| compound | system | functional | remark | electronic energy of the addition intermediate Int2 relative to the separated-reactant asymptote [kJ mol⁻¹] |
|---|---|---|---|---|
| aqueous-phase scission of the silicon–oxygen bond in Si(OH)<sub>3</sub>-OSiH<sub>3</sub> (a molecular model for SiO<sub>2</sub>) by H<sub>3</sub>PO<sub>4</sub> | 6 further explicit waters, etchant at 1 mol/L, associative path | ωB97M-V/SMD//B3LYP-D4 | this method missed its lab check; a structure keeps a stray imaginary mode | -20.0 |